| formula | space group | system | method | distance of the lowest-energy site from the dislocation core centre [Å] |
|---|---|---|---|---|
| W | Im-3m | phosphorus replacing tungsten at the pure edge (1/2)⟨111⟩ dislocation, Burgers vector 1/2⟨111⟩, line along ⟨112⟩, glide plane (110), one defect per 7.7 Å of line | DFT-PBEsol | 0.7 |